First-principles data

formula, symmetry, system, method, remark, result
CaCu3O4, "Cmmm, orthorhombic", "substitutional Y impurity at the Ca site, site fraction 1/4", r²SCAN, -, substitution energy -1.58 eV
Fe5CoPd4, "Pmmm, orthorhombic", -, HSE06, "doubtful: the cells may be in different spin or electronic states, so their differences needn't come from the stated change", DOS within ~0.4 eV of E_F 0.361 states/eV per atom; spin polarization near E_F -47.79 %